Simulation summary

compound, system, theory, cell parameter a [angstrom], b lattice parameter [angstrom], length of lattice vector c [angstrom], average bond length at the dopant site (12 nearest neighbors) [angstrom], change in average atomic volume [%]
C49-TiSi2, "Sb substitutional on Si (12-fold site), sublattice concentration 1/36", r²SCAN, 3.542, 13.61, 3.580, 2.859, 1.558